Calculated properties

r²SCAN gives Sr3TaGa2O9 in P-3m1 a lattice parameter a of 5.550 Å and a cell parameter along the c axis of 6.855 Å. r²SCAN gives the Pd-Sn compound Pd₃Sn in I4/mmm a lattice parameter a of 4.098 Å and a cell parameter along the c axis of 7.623 Å. r²SCAN gives Hf replacing Ti (next to 12 Co, 2 Ta and 2 Ti) in Ti-Ta-Mo-Co compound Ti₂TaMoCo₈ in Pmm2 (1 in 4) (remark: doubtful) a lattice parameter a of 4.746 Å, a length of lattice vector b of 4.764 Å, a cell parameter along the c axis of 6.733 Å, a mean distance between the dopant and its 16 nearest neighbours of 2.851 Å and a volume change per atom of 1.213 %. GGA-PBEsol predicts that B20 manganese silicide has a lattice parameter a of 4.472 Å, a ρ of 6.168 g/cm^3, an average distance from each atom to its closest neighbor of 2.260 Å and a minimum atomic pair distance r_min of 2.260 Å. Experiment gives MnSi (P213) a = 4.557 Å (cubic) and a density of 5.9 g/cm³ (given as specific gravity). r²SCAN gives Sr₃Nb₂O₇ (strontium niobium oxide) in I4/mmm a lattice parameter a of 4.021 Å and a cell parameter along the c axis of 20.75 Å. r²SCAN predicts that Sn replacing In (site 3 of 4) in In₃AsSb₂ in P4̄m2 (1 in 12) has a lattice parameter a of 4.565 Å, a cell parameter along the c axis of 19.18 Å, a mean distance between the dopant and its 4 nearest neighbours of 2.792 Å and a volume change per atom of 1.071 %. r²SCAN gives Ba3In2Ge2 in Immm a lattice parameter a of 4.519 Å, a length of lattice vector b of 5.171 Å, a cell parameter along the c axis of 20.77 Å, a ρ of 5.386 g/cm^3, an average distance from each atom to its closest neighbor of 3.110 Å and a minimum atomic pair distance r_min of 2.742 Å. r²SCAN gives PtAgO₂ (platinum silver oxide) in C2/m a lattice parameter a of 10.63 Å, a length of lattice vector b of 3.081 Å and a cell parameter along the c axis of 6.453 Å.